Within r2SCAN+U, the (130) face of orthorhombic Li$_{2}$NiO$_{2}$ (space group Cmc2$_{1}$) is found to have an IP of 4.0 eV.
The (10$\bar{2}$) face of monoclinic Mg$_{5}$Si$_{2}$O$_{8}$F$_{2}$ (space group P2$_{1}$/c) was studied in r2SCAN, where its IP equals 5.6 eV.